Simulation summary

At the DFT-r2SCAN level, RbCu3O2 [P-3m1] shows a computed band gap of 1.62 eV.
According to r²SCAN+rVV10, NaBiTi2O6 (sodium bismuth titanate) [I4mm] has a computed band gap of 2.91 eV. As measured, Na0.5Bi0.5TiO3 (alloy, R3c) has an optical gap of 3.03 eV (ceramic, direct-gap Tauc plot, UV-visible Tauc plot).